DFT results

InSnTe (No. 166)
functional: r2SCAN+rVV10
enthalpy of formation: -0.28 eV atom⁻¹